Crystal  System  Method  Remark  Result
hydrogen interstitial close to the amorphous La₂O₃/amorphous SiO₂ interface  in amorphous La₂O₃, 1.6 Å away from interface 1, relaxed coordination 1 × La + 1 × O in charge state +1 and 3 × La in charge state -1  DFT-HSE06  one site in one model; not converged with the cell's size; its depth differs with its charge; this method missed its lab check  +1/-1 trap level above the valence band edge of amorphous La₂O₃ 3.33 eV; conduction band minimum of amorphous La₂O₃ minus the (+1/-1) charge transition level 1.39 eV; +1/-1 trap level above the valence band edge of amorphous SiO₂ 5.41 eV; conduction band minimum of amorphous SiO₂ minus the (+1/-1) charge transition level 2.06 eV
N-decorated O vacancy near the interface of amorphous La₂O₃ on amorphous HfO₂  0.5 angstroms inside the HfO₂ (amorphous) from interface 1  DFT-HSE06  one site in one model; a metastable level; this method missed its lab check  0/-1 trap level above the valence band edge of amorphous La₂O₃ 1.42 eV